At the LDA level, Cs2SiCl2F4 [I4/mmm] (+0.5% biaxial strain parallel to (110)) shows a calculated energy band gap of 5.11 eV.
According to PBEsol, Ta2O5 [I4/mmm] (at p = 2.5 GPa) has a lattice parameter a of 5.239 Å, a c of 9.481 Å, a D_calc of 5.641 g/cm3, a ⟨d_NN⟩ of 1.899 Å, a shortest O–X distance (X in the first shell) of 1.874 Å and a maximum first-shell bond length around oxygen of 1.918 Å. Experiment gives Ta2O5 (rhombic) at ambient pressure a density of 8.2 g/cm³.
At the SevenNet-0+D3(BJ) (machine-learned potential) level, PrBiSe2Cl2 [P4mm] (remark: without LO-TO splitting) shows a top zone-centre optical mode of 253 1/cm.
According to PBEsol, PdNiGe2 [Pmn21] (uniaxial strain ∥ [010]: +2.4%) has a lattice parameter a of 3.459 Å, a unit-cell parameter b of 5.669 Å, a c of 5.961 Å, a D_calc of 8.818 g/cm3, a ⟨d_NN⟩ of 2.408 Å and a shortest Ge–X distance (X in the first shell) of 2.407 Å.
At the optB88-vdW level, HfSSe [P3m1] (+1.5% uniaxial strain along [0001]) shows a V/N of 24.3 Å^3/atom.
At the r2SCAN+D3(BJ)-ATM level, Li3LaBi2 [P-3m1] (+1% biaxial strain parallel to (0001)) shows a softest optical mode frequency at q = 0 (negative if unstable) of 63.93 1/cm.
At the PBE level, Si3CGe2 [P3m1] (-1.5% biaxial strain parallel to (0001)) shows an average DOS within approximately ±0.2 eV of the Fermi level of 0.156 states/eV per atom.
According to PBE, L12 PtNi3 [Pm-3m] (at the lattice parameters of PtCu3) has a softest optical mode frequency at q = 0 (negative if unstable) of 132.2 1/cm.